| Formula | Symmetry | Case | Theory | Work function [eV] |
|---|---|---|---|---|
| Al2Au2Zn | Pmmn | (010) surface plane, film 8.7 angstroms in thickness | r2SCAN+D3(BJ) | 4.5 |
| GaLaPd2 | P63/mmc | (11-20) surface plane, film 11.0 angstroms in thickness | DFT-PBEsol | 3.6 |